DFT (r2SCAN) predicts that HoAgTe2 (I41/amd) has a highest spin magnetic moment among all atomic sites of 3.784 μ_B.
rev-vdW-DF2 predicts that Ga8N5P3 (P3m1) (remark: doubtful) has a unit-cell parameter c of 29.85 angstrom.
PBE+D3 predicts that low quartz (silica) ((11-20)-plane biaxial strain: +3%, cell clamped out of plane) has a computed E_gap of 5.4 eV. Experiment gives unstrained SiO2 (quartz, P3121) a band gap of 9.0 eV (approximate).
DFT (PBEsol) gives Al4GaInN6 (Cm, No. 8) ((010)-plane biaxial strain: -3%, cell clamped out of plane) a computed E_gap of 2.7 eV.